Crystal & Symmetry & Functional & Directionally averaged hole effective mass (harmonic mean) [m_e] \\
\hline
monoclinic ZrHfSeS$_{5}$ & Pm & rev-vdW-DF2 & 0.620 \\